DFT results

polar orthorhombic (Pca21) Hf0.5Zr0.5O2, (011) film at -1% biaxial strain, one quasi-random Hf16Zr16O64 cell, uniform polarization reversal with the polar and spacer layers swapping roles
functional: r2SCAN+rVV10
volume per cation at the transition state: 33.31 Å³
computed E<sub>gap</sub> (at the transition state): 4.87 eV

rock salt Zn0.67Mg0.33O with Sc on 4.17% of the cation sites and compensating vacancies on 2.08% of the cation sites, stress-free, one quasi-random Zn29Mg16Sc2O48 cell
functional: r2SCAN+rVV10
volume per cation site: 19.10 Å³

rock salt AlN with Sr on 4.17% of the cation sites and Ge on 4.17% of the cation sites, stress-free, one quasi-random Al44Sr2Ge2N48 cell
functional: r2SCAN+rVV10
volume per cation site: 17.29 Å³

non-polar orthorhombic (Pbcn) Hf0.75Zr0.25O2 with Ge on 6.25% of the cation sites, stress-free, one quasi-random Hf23Zr7Ge2O64 cell
functional: r2SCAN+rVV10
volume per cation site: 35.72 Å³

Zn-Hf co-doped h-BN-like AlN (16.7% Zn, 16.7% Hf of cation sites), constrained to be planar, wz (0001) in-plane lattice, ε<sub>∥</sub> = 0%, 1 SQS, Al<sub>32</sub>Zn<sub>8</sub>Hf<sub>8</sub>N<sub>48</sub>
functional: r2SCAN+rVV10
volume per cation site: 20.62 Å³
c/a ratio: 1.435
σ<sub>in</sub>-plane, mean (+ tensile, − compressive): -24.9 GPa

polar orthorhombic (Pca21) HfO2 with Y on 12.5% of the cation sites and W on 6.25% of the cation sites, stress-free, one quasi-random Hf26Y4W2O64 cell, uniform polarization reversal with oxygen crossing the cation planes, through Pbcm
functional: r2SCAN+rVV10
volume per cation at the transition state: 32.86 Å³
computed E<sub>gap</sub> (at the transition state): 2.47 eV

wurtzite AlN doped with 8.33% Y on the cation sites, (0001) thin film, in-plane biaxial strain 0%, one Al<sub>44</sub>Y<sub>4</sub>N<sub>48</sub> quasirandom supercell, homogeneous ferroelectric switching along the path through the planar h-BN-like configuration
functional: r2SCAN+rVV10
volume per cation at the transition state: 19.61 Å³
lattice parameter ratio c/a of the transition-state structure: 1.427
computed E<sub>gap</sub> (at the transition state): 3.11 eV

rocksalt-structured Zn<sub>0.67</sub>Mg<sub>0.33</sub>O with substitutional Sc (12.5% of cation sites) and charge-compensating cation vacancies (6.25% of cation sites), unstressed, disorder represented by a single Zn<sub>23</sub>Mg<sub>16</sub>Sc<sub>6</sub>O<sub>48</sub> quasirandom cell
functional: r2SCAN+rVV10
volume per cation site: 19.36 Å³